r²SCAN predicts that the (11-20) surface of CuPt-ordered Ga2AsSb (space group R3m) (8.5 Å film) has an ionization potential (IP) of 4.96 eV. HSE06@PBE gives the (11-20) surface of wurtzite AlP (space group No. 186) (t_film = 5.8 Å) an ionization potential (IP) of 6.25 eV. AM05 gives the (110) surface of Lu₂Si₂O₇ (space group No. 12) (t_film = 10.6 Å) an ionization potential (IP) of 6.48 eV. PBEsol gives the (110) surface of beta-HgS (t_film = 10.4 Å) an ionization potential (IP) of 5.51 eV. Experiment gives HgS (phase not stated) an ionisation energy of 5.9 eV (photoelectric threshold). PBE gives the (11-20) surface of SnGeSeTe (space group No. 160) (t_film = 4.2 Å) an ionization potential (IP) of 4.86 eV. LDA gives a (110)-oriented film of InAs (approx. thickness 9 Å, N instead of the outermost As) an ionization potential (IP) of 5.09 eV. PBEsol gives the (100) surface of BaCu2S2 (space group I4/mmm) (7.7 Å film) an ionization potential (IP) of 3.77 eV. LDA gives the (010) surface of Zn₂MgS₃ (space group No. 8) (t_film = 5.7 Å) an ionization potential (IP) of 5.96 eV. HSE06@PBE gives the (11-20) surface of HgK₄P₂ (space group No. 166) (t_film = 11.2 Å) an ionization potential (IP) of 3.07 eV. MS2 gives a (010) film of MgZnO2 (about 11 Å thick ({10-10} on the underlying hexagonal axes)) an ionization potential (IP) of 5.16 eV. PBE+D3(BJ) gives the (100) surface of AlGaN₂ (space group No. 31) (t_film = 9.4 Å) an ionization potential (IP) of 5.92 eV. r²SCAN gives a two-dimensional (2D) nanosheet of SnSSe (space group No. 11) (thickness of 2 layers) an ionization potential (IP) of 6.40 eV. PBE predicts that a sheet of PbSnI2Br2 has an ionization potential (IP) of 6.25 eV. PBE+D3 predicts that the (100) surface of In2GaP3 (space group I-4m2) (8.2 Å film) has an ionization potential (IP) of 5.13 eV. HSE06 gives a sheet of NaOH an ionization potential (IP) of 6.26 eV. LDA predicts that the (001) surface of PbI₂ (space group No. 136) (t_film = 11.8 Å) has an ionization potential (IP) of 6.04 eV.